When TiCuSi (space group Pnma) is calculated with r2SCAN, the calculated band gap is 0.00 eV.

We ran r2SCAN+rVV10 on ZrNi2S4 (space group P21/m, No. 11) and found that its volume per atom is 16.3 Å³ per atom.

When Ti3SiO (space group Cmcm, No. 63) is calculated with r2SCAN, the K_0 is 182 GPa.

When Ga2FeS5 (space group Pmn21, No. 31) is calculated with HSE06+D3, the magnetic moment is 0.50 μ_B/atom.

When MoSnSe5 (space group C2, No. 5) is calculated with r2SCAN+rVV10, the E_f is -0.41 eV/atom.

We ran r2SCAN on Mn8Si (space group P21/m, No. 11) and found that its largest local moment is 3.76 μB and its magnitude of the spin polarisation P at the Fermi energy is 28 %.

We ran r2SCAN+rVV10 on Rh2Mn2MgP4 (space group P-3m1, No. 164) and found that its D_calc is 5.66 g/cm³, its energy relative to the most stable decomposition products is 207 meV/atom, its energy of cohesion is 4.38 eV/atom and its N(E_F) is 0.33 per eV per atom.

We ran r2SCAN on Nb3RhO10 (space group Pm, No. 6) and found that its largest local moment is 0.46 μB, its net magnetization is 0.00 T and its ferromagnetic stabilization energy relative to the lowest competing magnetic order is -18 meV per magnetic atom.